DFT results

The complex formed by N on the O site and Zr on the Al site in corundum (aluminum oxide) (in its lowest form at each charge) was studied in r2SCAN (remark: not checked against measurements), where its relaxation volume in charge state +1 with the Fermi level at the valence band maximum equals 12.6 Å³ and its relaxation volume ΔV_rel of the +1 charge state, Fermi energy at the conduction band edge equals 20.6 Å³. The complex formed by P on the C site and Sc on the Si site in 4H-silicon carbide (in its lowest form at each charge) was studied in r2SCAN (remark: not checked against measurements), where its relaxation volume in charge state 0 equals 20.4 Å³, its dE_f/dε for biaxial strain in the (001) plane, tension positive, q = 0 equals -681 meV/% and its strain coefficient of the formation energy for uniaxial stress along [100], tension positive, charge state q = 0 equals -272 meV/%.